Computed values

Formula  Symmetry  Theory  Formation enthalpy [eV per atom]
Sr2Pt4Al3Ge  P-4m2  r²SCAN  -1.01